{"compound": "Cs2LiMoCl6", "space_group": "R-3", "method": "r²SCAN+U+rVV10", "total magnetic moment per atom [μB/atom]": 0.00}
{"compound": "vanadium(III) bromide (VBr3)", "space_group": "P63/mcm", "method": "r²SCAN+U+rVV10", "largest local moment [μ_B]": 1.80, "μ_0M_s [T]": 0.00, "E(lowest non-FM order) − E(FM) [meV per magnetic atom]": -20}